Calculated properties

crystal & space group & case & theory & remark & surface energy [J/m2] & measured \\
\hline
Ti₆N₇ & R3̄, #148 & (32̄1̄2) surface & r2SCAN meta-GGA & - & 1.35 & - \\
RhTe (rhodium monotelluride) & P6₃/mmc, #194 & (202̄1) surface & r2SCAN meta-GGA & - & 0.48 & - \\
MgTaOsIr & F4̄3m, #216 & (221) surface & r2SCAN meta-GGA & may be polar & 3.09 & - \\
TaW2Mo & P1 & (11-1) surface & r2SCAN meta-GGA & - & 3.59 & - \\
La₇Ti₈Sb₈AsO₄₈ & P3, #143 & (011̄1) surface & r2SCAN meta-GGA & - & 0.92 & - \\
Ti₂MoBe & P4/mmm, #123 & (001) surface & r2SCAN meta-GGA & - & 2.10 & - \\
SrMg₂Al₂N₄ & P4/m, #83 & (110) surface & r2SCAN meta-GGA & - & 1.52 & - \\
YMgInS4 & P4122 & (211) surface & r²SCAN+rVV10 & - & 0.79 & - \\
Ta₇N₉ & P321, #150 & (101̄2) surface & r2SCAN meta-GGA & - & 1.91 & - \\
Mg₈MoCd₇Sn₁₆As₃₂ & P4̄, #81 & (101) surface & r²SCAN+rVV10 & - & 0.73 & - \\
Be₈Ge₈BiP₁₅ & P1, #1 & (010) surface & r2SCAN meta-GGA & may be polar & 1.04 & - \\
Al₂O₃ (aluminium oxide) & C2/c, #15 & (001) surface & DFT (PBEsol) & may be polar & 1.62 & Al2O3 (phase not stated): mean surface energy 0.9 J/m² \\
Ti₉O₂N₄ & P3̄c1, #165 & (011̄3) surface & r2SCAN meta-GGA & - & 2.31 & - \\
B₃AsP₂ & Cmc2₁, #36 & (110) surface & r²SCAN+rVV10 & - & 1.74 & - \\
LiCu₃ZnSi₂S₇ & Cc, #9 & (130) surface & r2SCAN meta-GGA & - & 0.45 & - \\
CdBeSiTe4 & I-4 & (121) surface & r²SCAN+rVV10 & - & 0.46 & - \\
NiIrSb2 & Pnnm & (011) surface, no spin & r²SCAN+rVV10 & - & 1.29 & - \\
Ni8Ir18Au & Immm & (011) surface, no spin & r2SCAN meta-GGA & - & 2.25 & - \\
CaTiO3 & R3c & (10-14) surface & r2SCAN meta-GGA & - & 1.34 & - \\
BaAg₂O₄ & I4₁/a, #88 & (110) surface & r2SCAN meta-GGA & - & 0.97 & - \\
Li₂Mg₂Hg₃Al₂S₉ & Cm, #8 & (532̄) surface & r²SCAN+rVV10 & - & 0.63 & - \\
ordered CdGe₀.₅Si₀.₅P₂ & I4̄, #82 & (103) surface & r2SCAN meta-GGA & may be polar & 0.87 & - \\
NiTe₃ & P2/m, #10 & (201) surface, nonmagnetic calculation & r²SCAN+rVV10 & - & 0.39 & - \\
CuAlSi₂N₄ & Pc, #7 & (110) surface & r2SCAN meta-GGA & may be polar & 2.11 & - \\